Computed values

## orthorhombic NaNiO2 in Pmmn, no. 59, (100) facet, film thickness 11.2 Å
GGA-PBEsol results
net magnetic moment: 0.2 μB per atom

## monoclinic MnCoNiSe3 in P21/m, no. 11
rVV10 results
remark: doubtful
net magnetic moment: 0.2 μB per atom

## YMnAu4, slab model of the (110) surface, thickness ≈ 8 Å, Cu substituted for the outermost Au
GGA-PBEsol results
net magnetic moment: 0.7 μB per atom

## Pd2NiAu in R-3m, (11-20) surface, 8.3 Å film
AM05 results
net magnetic moment: 0.3 μB per atom

## CrRh4, slab model of the (110) surface, film thickness ~13 Å, {210}-oriented with respect to the parent cubic axes, Co in place of the outermost Rh
GGA-PBEsol results
net magnetic moment: 0.5 μB per atom

## tetragonal U2SiGeO8 in I-4, no. 82
HSE06 results
net magnetic moment: 0.3 μB per atom

## orthorhombic GdSeO3Cl in Pnma, no. 62, (010) facet, film thickness 7.0 Å
HSE06 results
net magnetic moment: 1.2 μB per atom

## orthorhombic VW in Cmmm, no. 65, (100) facet, film thickness 10.7 Å
r²SCAN+D3(BJ)-ATM results
net magnetic moment: 0.4 μB per atom

## Cu3Au-type VPt3, (311) facet, film thickness 5.8 Å
GGA-PBEsol results
net magnetic moment: 0.1 μB per atom

## Mg4NiO5 in C2/m
r²SCAN+rVV10 results
net magnetic moment: 0.2 μB per atom

## CeRuAsO in P4/nmm, (100) surface, 8.1 Å film
GGA-PBEsol results
net magnetic moment: 0.1 μB per atom

## Co2PtCu2 in Immm
MS-B86bl results
net magnetic moment: 0.8 μB per atom

## Mg2Eu, slab model of the (10-10) surface, film thickness ~11 Å
r²SCAN results
net magnetic moment: 2.5 μB per atom

## orthorhombic GdTe3 in Cmcm, no. 63, 2D sheet, 2 ML
HSE06+D3(BJ) results
net magnetic moment: 1.8 μB per atom

## tetragonal PtPd3Ni4 in I4/mmm, no. 139
optB86b-vdW+SOC results
net magnetic moment: 0.5 μB per atom

## cubic ScHfRhCo in F-43m, no. 216, (110) facet, film thickness 11.2 Å
optB86b-vdW results
net magnetic moment: 0.0 μB per atom

## monoclinic Rh2AgAuP4O16 in C2/m, no. 12
HSE06 results
net magnetic moment: 0.0 μB per atom

## orthorhombic MnCoO4 in Imma, no. 74, (110) facet, film thickness 6.0 Å
r²SCAN results
net magnetic moment: 0.9 μB per atom

## trigonal AcCuTeO6 in P312, no. 149
BEEF-vdW results
net magnetic moment: 0.2 μB per atom

## monoclinic Co2Pt in C2/m, no. 12, (100) facet, film thickness 11.6 Å
r²SCAN results
net magnetic moment: 1.5 μB per atom

## cubic Ba2PoMnO6 in Fm-3m, no. 225
HSE06 results
remark: not the ground state
net magnetic moment: 0.3 μB per atom

## cubic TmAl3 in Pm-3m, no. 221
HSE06 results
net magnetic moment: 0.3 μB per atom

## Y2Zn2Al, slab model of the (100) surface, thickness: approx. 10 Å, indexing: ordered cell, substitution: Gd for outermost Y
r²SCAN results
net magnetic moment: 1.1 μB per atom

## Mn2AlB2 MAB phase
r²SCAN results
net magnetic moment: 0.2 μB per atom

## cubic TiMnIrZn in F-43m, no. 216
mBEEF results
net magnetic moment: 0.9 μB per atom

## trirutile Cr2TeO6, (001) facet, film thickness 18.3 Å
HSE03 results
remark: doubtful: the cell's symmetry or starting geometry may have kept it from a lower structure
net magnetic moment: 0.6 μB per atom

## orthorhombic Ca4CuAg3Co2O4S4 in C222, no. 21
BEEF-vdW results
remark: doubtful
net magnetic moment: 0.2 μB per atom

## tetragonal Mn5ZnGa2 in I4/mmm, no. 139
r²SCAN results
net magnetic moment: 2.1 μB per atom

## cubic MnAuCuAl in F-43m, no. 216, (110) facet, film thickness 4.3 Å
PBEsol+SOC results
net magnetic moment: 1.1 μB per atom

## tetragonal RuCo2NiAl4 in P4/mmm, no. 123
GGA-PBEsol results
net magnetic moment: 0.0 μB per atom

## monoclinic FePt2Pd2Ni3 in P2/m, no. 10
AM05 results
net magnetic moment: 0.8 μB per atom

## Pt5Ni4, slab model of the (001) surface, t_film ≈ 8 Å, surface ∥ parent {210}_cubic
LDA results
net magnetic moment: 0.4 μB per atom